Computed values

According to PBEsol, Al2In2PAs2Sb (Cmmm) (remark: doubtful: the cell and its end members may not have kept one structure) has a ΔH_mix relative to In4PAs2Sb (Cmmm) and Al4PAs2Sb (Cmmm) of 62.22 meV per atom.